NbSi2 (P6222), Nb migration by the vacancy mechanism, self-diffusion by optB86b-vdW on r2SCAN geometries (remark: not checked against measurements; an upper bound; activation energies built on it missed their lab check) -> migration energy along [001] 4.57 eV, Em (3D), upper bound 4.81 eV
adsorbed BH2 on Rh(211) with preadsorbed B at 10.3 atoms/nm², 1.07 nm² cell by optB88-vdW//rev-vdW-DF2 (remark: the same calculation in rev-vdW-DF2 missed its lab check on clean surfaces) -> formation energy ΔEf with respect to gaseous BH3 and H2 -2.15 eV, shift in adsorption energy vs. the clean surface (positive if weaker) 0.19 eV
amorphous mixed oxide of indium, gallium and zinc in the atomic proportions 3:1:1, O atom (bonded to 2 In and 1 Ga; 2.89 Å from the defect) at an O vacancy (charge +2; the missing O was bonded to 4 In; nearest metals In at 2.2 Å, In at 2.5 Å, In at 2.6 Å, In at 2.7 Å and In at 3.1 Å) by LAK on r2SCAN geometries (remark: such values missed their lab check; a learned potential made the glass) -> ¹⁷O quadrupole coupling constant (C_Q) 4.74 MHz
transformation of NH2OH plus GeH(OH)(GeH3)2 into GeH(OH)(GeH3)(ONH2) plus GeH4 under aqueous conditions, undissociated molecules at 1 mol/L in pure water, no explicit solvent by PBE0-D3(BJ)/SMD//B3LYP-D4 (remark: checked against only a few measurements) -> Gibbs free energy of reaction at 25 °C 4.4 kJ mol⁻¹
aniline adsorbed on bare rutile GeO2(110), coverage 0.93 per nm², intact by r2SCAN+rVV10 -> distortion energy of the surface on adsorption 0.56 eV, E_def(adsorbate) 0.10 eV, interaction term of the adsorption energy, with adsorbate and surface in their deformed geometries -2.88 eV, non-local van der Waals contribution to the adsorption energy -0.54 eV
dangling-bond Si atom (neighbours: two N, one O) exchanged for P, near the interface of Si2N2O on Si(001), 3.4 Å into the amorphous Si2N2O from interface 2 by hybrid DFT (HSE06) (remark: one site in one model; this method missed its lab check) -> isotropic P-31 hyperfine coupling of the atom with the most spin at charge state +1 2333.6 MHz
adsorbate-free Si(001)-(2x1), band of the rock of BH2 bonded to Si and Sn (one mode per cell) at the reacting site after the step BH3(g) → BH2* + H* (at the two atoms of one dimer (bare Si and bare Sn)), 2.4 nm² cell by rev-vdW-DF2 (remark: not checked against measurements; the product may have lower forms) -> absolute IR intensity A per cell (E-field perpendicular to the surface) 0.0 km/mol
OH-terminated SiO2(101) (α-cristobalite, single silanols, 4.9 OH nm⁻²), etch step (*O)2SiF2 + HCl(g) + NH3(g) → (*O)SiClF2 + *OH + NH3(g) (HCl breaking the Si-O back bond, with NH3 as the proton's relay; once the site has reacted with 1 HF), 1.63 nm² cell by transition-state theory on HSE06-D3(BJ)//r2SCAN+rVV10 with a CCSD(T) cluster correction (remark: r2SCAN+rVV10 missed its lab check on barriers; a higher saddle may lie on the way; a proton is already shared or passed in the adsorbed state; the products lie above the transition state; the saddle covers only a later part of the step) -> log10(k/s⁻¹) for barrier crossing from the adsorbed state at 25 °C -11.3, log10(k/s⁻¹) for barrier crossing from the adsorbed state at 250 °C -1.1, log10(k/s⁻¹) for barrier crossing from the adsorbed state at 600 °C 4.4
amorphous InGaO_x (In/Ga = 1/5), O atom (bonded to 1 In and 2 Ga; 3.07 Å from the defect) at an O vacancy holding one H (charge -1; as H on metal; the missing O was bonded to 1 In and 2 Ga; nearest metals In at 1.9 Å, Ga at 2.0 Å, Ga at 2.8 Å, Ga at 3.5 Å and Ga at 3.6 Å) by LAK on r2SCAN geometries (remark: such values missed their lab check; a learned potential made the glass; it may ionize in a larger cell; metals trap two of the electrons, and in HSE06 such forms are almost never as stable as charge +1) -> ¹⁷O quadrupole coupling constant (C_Q) 4.48 MHz
wurtzite AlN (P63mc), Hf on Al's site next to interstitial H, charge +1, spin 1/2, about Cs symmetry, nucleus: Al with 4 N at 1.88 to 1.90 Å, 3.91 Å from the atom with the most spin, mean of 2 alike by hybrid DFT (HSE06) (remark: this charge is never the stable one; the isotropic part lacks core polarization) -> ²⁷Al Fermi contact coupling A_iso 25.2 MHz, axial part b of the aluminum-27 hyperfine interaction (A∥ = A_iso + 2b) 3.16 MHz
(0001) surface of α-Al2O3, hydroxylated with 15.3 bridging OH per nm², reaction O-H* + SnMe4 → O-SnMe3* + CH4 (first ligand exchange), 1.37 nm² cell by r2SCAN+rVV10 (remark: charges from the smooth valence density) -> atoms-in-molecules (Bader) charge on the reacting oxygen in the activated complex -1.53 e, atoms-in-molecules (Bader) charge on the reacting hydrogen in the activated complex 0.51 e, atoms-in-molecules (Bader) charge on the reacting tin in the activated complex 1.75 e, atoms-in-molecules (Bader) charge on the reacting carbon in the activated complex -0.32 e
elementary step Al(C2H5)(CH3O)* → Al(CH3O)* + C2H5* on the Al-terminated D0₂₃-ZrAl3(110) slab by harmonic transition-state theory on RPBE//rev-vdW-DF2 -> log₁₀ of the forward rate constant kf (s⁻¹) at 200 °C 2.7, log₁₀ of the forward rate constant kf (s⁻¹) at 300 °C 4.3, log₁₀ of the forward rate constant kf (s⁻¹) at 400 °C 5.4, log10 of the reverse rate constant in s⁻¹ at 300 °C, per site at unit coverages 10.8
one S atom on free-standing graphene with a single C vacancy whose 3 rim atoms are replaced by N by r2SCAN+rVV10 (remark: r2SCAN+rVV10 missed the one such barrier measured; bonds of the sheet break open) -> TS energy for crossing the sheet (free-atom reference) 0.92 eV, relative energy of the penetration transition state, pristine-sheet adatom reference 1.48 eV
gaseous Zr(OMe)2(OSiMe3), name: dimethoxo(trimethylsiloxo)zirconium by ωB97M-V//ωB97X-D3(BJ) (remark: not checked against measurements) -> adiabatic IE with rearrangement upon ionization 5.65 eV
enol Hacac on the unpassivated copper (110) surface, coverage 0.93 per nm², intact by r2SCAN+rVV10 -> shortest O(adsorbate)-Cu(surface) bond length 2.06 Å, shortest C(adsorbate)-Cu(surface) bond length 2.17 Å, largest C-O bond length change, adsorbed minus free molecule 0.060 Å, largest C-C bond length change upon adsorption 0.039 Å, largest O-H bond length change, adsorbed minus free molecule -0.036 Å
amorphous InZnO_x (In/Zn = 2/1), In atom (with a share of the trapped electrons; neighbours O at 2.10, 2.15, 2.21 and 2.58 Å; H at 2.30 Å; nearest metal In at 2.87 Å; 1.75 Å from the defect) at an O vacancy holding one H (charge -1; as H on metal; the missing O was bonded to 3 In; nearest metals In at 1.8 Å, In at 2.1 Å, In at 2.7 Å, In at 3.5 Å and In at 3.6 Å) by LAK on r2SCAN geometries (remark: such values missed their lab check, which had only other elements; a learned potential made the glass; it may ionize in a larger cell; metals trap two of the electrons, and in HSE06 such forms are almost never as stable as charge +1) -> ¹¹⁵In quadrupole coupling C_Q (eQV_zz/h) -228 MHz, η (EFG) 0.54